Calculated properties

[mBEEF] GeSi5 in P-6m2, neutral Si vacancy (site 4 of 5), 48-atom cell, Ge-rich (remark: doubtful: it includes the strain energy of another functional's geometry): defect formation energy = 3.14 eV
[SevenNet-0 (machine-learned potential)] La5P4S in I4/mmm: elastic constant C44 = 23.32 GPa, Poisson's ratio (Hill average) = 0.307, longitudinal speed of sound in a polycrystal = 4.642 km/s, transverse speed of sound in a polycrystal = 2.449 km/s, elastic Debye temperature = 270.9 K
[DFT-LDA] SnS in P21/m, P substituting for S, 1 in 16 (remark: doubtful: it includes the strain energy of another functional's geometry): substitution energy = 1.87 eV
[HSE] PbCdRb2 in Cmcm, no. 63, V_Pb^0, cell size N_atoms = 32: largest spin moment on one atom = 0.000 μB
[rMS-RPBEl] BaAg3Sn in I4mm, Cd substituting for Ag (5-fold site), 1 in 15 (remark: doubtful: the average over energy may be far from the value at the Fermi level itself, and can even change the other way): density of states within about 0.4 eV of the Fermi level = 0.407 states/eV per atom
[PBEsol+D3(BJ)] ordered InSe0.5S0.5 in P6_3mc, no. 186, free-standing 2D crystal, 1-layer-thick film (remark: doubtful: it includes the strain energy of another functional's geometry): energy of formation = -0.41 eV/atom
[PBEsol0] In2Ga5As6Sb in R3m: calculated widest gap near the Fermi level = 0.819 eV, calculated gap between filled and empty levels = 0.819 eV
[GGA-PBEsol] Rh3Fe2Cr in Cmmm, no. 65 (remark: doubtful): lattice constant a = 3.740 Å, lattice constant b = 11.22 Å, lattice constant c = 7.175 Å, density = 10.42 g/cm³, mean distance to the nearest neighbour = 2.553 Å, shortest distance between two atoms = 2.530 Å